First-principles data

[PW91] hexagonal MoWTe₄ (P6̄m2): computed band-gap energy = 0.74 eV
[r2SCAN meta-GGA] monoclinic AlGa₂InAs₄ (Cm), in the InGa₂AlP₄ lattice: computed band-gap energy = 1.14 eV
[DFT-LDA] orthorhombic SnHf₂GeO₈ (Cmmm), biaxial ε∥ = +0.5%, (001) plane: computed band-gap energy = 1.84 eV
[DFT (PBE)] Mg2Al5 (I4/mmm), on the lattice of In2Al5 (remark: doubtful: the cell isn't fully relaxed): computed band-gap energy = 0.00 eV